Calculated properties

Ti5Si3-on-Ti5Si3(0001) thermal ALD (Si/Ti-terminated starting surface, Ti(C6H6)2 pulse, then Si2Cl6 pulse, then H2 pulse), doses: 10 Pa for 2 s then 100 Pa for 10 s then 100 Pa for 10 s, with 5 s purges by a mean-field microkinetic model on optB88-vdW//rev-vdW-DF2 (worse than guessing on published processes) (remark: this model missed its lab check; growth from the precursor alone may be false; the model has no sink for the precursor's carbon, so any that stays limits growth; some by-products' volatility is assumed; saturation is unsure, as dense layers rebuild the surface; etching; that may be false, as this functional puts deposition too far uphill) → net Si growth per cycle (300 °C) -1.9 atoms/nm², net Ti growth per cycle (300 °C) -3.1 atoms/nm²
amorphous Ga2O3, O atom (bonded to 4 Ga at 1.92 to 2.29 Å), defect-free, quenched sample 7 by r2SCAN with semicore states (remark: such values missed their lab check; a learned potential made the glass) → quadrupole coupling C_Q of ¹⁷O 4.00 MHz
dititanium nitride in P42/mnm, No. 136, In_Ti center, rich limits from the elemental reference phases or the onset of spontaneous vacancy formation, neglecting secondary compound phases by RPBE on r2SCAN geometries (remark: not checked against measurements) → solution energy (Ti-rich, In from bulk In) 3.86 eV, solution energy (N-rich, In from bulk In) 2.09 eV
4H-SiC in P63mc, Fe on Si's site, 4H polytype, hexagonal (h) Si site, charge +2, 2 unpaired electrons, no free-carrier scattering, 1e20 defects/cm³, averaged over directions by HSE06 (partly with r2SCAN force constants) + T-matrix and Boltzmann transport (remark: the same calculation in r2SCAN missed its lab check on dopants that give free carriers; the defect's scattering is probably a little low; leaves out scattering by the defect's spin or reorientation; from a small supercell, whose images affect the defect strongly) → lattice thermal conductivity at 300 K (free paths limited by boundaries to 20 nm) 24.7 W/(m K), lattice thermal conductivity at 300 K (free paths limited by boundaries to 100 nm) 52.5 W/(m K), lattice thermal conductivity at 300 K (free paths limited by boundaries to 1000 nm) 103 W/(m K)
Ag diffusion in bulk hcp Ru by RPBE (remark: the same calculation in r2SCAN missed its lab check) → energy of the substitutional Ag above the most stable state of Ag there 0.00 eV, energy of the pair of substitutional Ag and a vacancy on Ru sites above the most stable state of Ag there 2.27 eV
MoS2 monolayer with an Cl adatom density of 8.6 nm⁻², removal of one surface atom as SCl2(g), 1.40 nm^2 surface supercell by HSE06//r2SCAN+rVV10 (remark: not checked against measurements; a rebuilt layer, which a real surface needn't reach; an upper bound; its electronic state is in doubt) → removal energy (at the easiest site found, with any ligands taken from the surface) 1.35 eV
dimerized (100) surface of Si0.5Ge0.5 with (2×1) periodicity and one hydrogen atom adsorbed on each dimer atom, Al atom (in C6H18AlN3; bonded to 3 N, and to Ge of the surface) of reacted Al(NMe2)3 (inserted into a surface Ge-Si bond), coverage = 0.82/nm2 by PBEsol ΔSCF on r2SCAN+rVV10 geometries (remark: its lab check passed, but had no case like this; one random arrangement of the alloy; its calibration, in a metal, may not carry over; other products may be lower) → core-level Al 2p3/2 binding energy (from the vacuum level of the adsorbate-free surface, calibrated to one measured line) 77.55 eV
Si-O scission by HF(aq) + H3O⁺(aq) in Si(OH)3-OGa(OH)2(H2O) (Ga silicate cluster), 3 extra explicit H2O, [preassociated etchant] = 1 M, associative mechanism by r2SCAN-D4/SMD//B3LYP-D4 (remark: this method missed its lab check; includes the metal's uptake of water; the metal may hold too few waters; forms with a further bridge, which can be much lower, were left out) → Gibbs energy of the reactant complex relative to the separated reactants (25 °C) -54.1 kJ/mol, Gibbs energy of the first transition state relative to the separated reactants (Si-F forms, 25 °C) -8.9 kJ/mol, Gibbs energy of the first intermediate relative to the separated reactants (adduct, 25 °C) -20.1 kJ/mol, Gibbs energy of the second transition state relative to the separated reactants (2 H transfers, 25 °C) -10.3 kJ/mol, Gibbs energy of the second intermediate relative to the separated reactants (adduct, 25 °C) -21.7 kJ/mol, Gibbs energy of the third transition state relative to the separated reactants (H transfer, 25 °C) -1.3 kJ/mol
TiSi2(C54)(001), rearranged from the bare surface, at 15.3 adsorbed F per nm², 1.57 nm^2 surface supercell by r2SCAN+rVV10 (remark: a rebuilt layer, which a real surface needn't reach) → mean Bader charge (added F bonded to 1 Si and 1 Ti) -0.86 e, mean F-Si bond length (added F bonded to 1 Si and 1 Ti) 1.629 Å, mean F-Ti bond length (added F bonded to 1 Si and 1 Ti) 2.243 Å
monoclinic HfO2 in P21/c, Ta on Hf's site next to Zr on Hf's site, charge -1, spin 1, about C1 symmetry, nucleus: O with 2 Hf at 2.00 to 2.08 Å and 1 Ta at 2.12 Å, 2.12 Å from the atom with the most spin by HSE06 → net p spin on the atom (in its PAW sphere) 0.008 electrons
(110)-oriented Si slab with one Si-H bond per top atom, to which 1.6 HCl per nm² is then added, recoil ejection of Cl from the surface, kick along the outward normal to the Cl atom, which has 1 Cl-Si bond to the surface and is outermost, 1.25 nm² cell at 0 K, one trajectory after a recoil of 4.276 eV, the departing fragment being the kicked atoms with any ligands that hung on them, less any that have broken away by r2SCAN molecular dynamics → magnetic moment within the departing fragment's atomic spheres (at 10.64 fs) 0.00 μB, magnetic moment within the departing fragment's atomic spheres (at 23.34 fs) 0.00 μB, magnetic moment within the departing fragment's atomic spheres (at 38.74 fs) 0.00 μB, magnetic moment within the departing fragment's atomic spheres (at 69.54 fs) 0.00 μB, magnetic moment within the departing fragment's atomic spheres (at 98.14 fs) 0.04 μB, magnetic moment within the departing fragment's atomic spheres (at 159.74 fs) 0.06 μB
AlOs in Pm-3m, No. 221, substrate-free layer, 0.43 nm thick, parallel to the (111) plane, 5-layer slab, Al-terminated on both sides by r²SCAN (remark: magnetic here, unlike the bulk, perhaps spuriously; functionals differ widely on its moments) → density of states at the Fermi level 0.904 states/(eV atom)